| formula | system | theory | C-H distance in the transition state (breaking bond) [Å] | H-O distance in the transition state (forming bond) [Å] | magnitude of the transition state's imaginary frequency (rigid slab) [cm-1] | net Bader charge on the adsorbate in the transition state [e] | zero-point correction to the forward barrier [eV] |
|---|---|---|---|---|---|---|---|
| conversion of adsorbed CH₃ and adsorbed oxygen into adsorbed CH₂ and adsorbed OH on Rh(100) | - | rev-vdW-DF2 | 1.38 | 1.23 | 1476 | -0.76 | -0.13 |
| the reaction Ru(Me-amd)2(CO)2* + O* → Ru(CH3NC(CH3)NCH2)(Me-amd)(CO)2* + OH* on Ru(0001) precovered with 7.5 O per nm² | 1.59 nm² cell, Me-amd: N,N'-dimethylacetamidinate | rev-vdW-DF2 | 1.32 | 1.37 | 1389 | -1.15 | -0.12 |